Calculated properties

| Formula | Space group | System | Theory | Surface energy [J/m²] |
|---|---|---|---|---|
| TiPdAu2 | Pmmn, no. 59 | (100) slab, 9.4 Å thick film | EAM (force field) | 1.12 |